Computed values

The point defect V_O⁰ in monoclinic BaSi₂O₅ (O-rich) was studied in r2SCAN, where its formation energy equals 5.43 eV.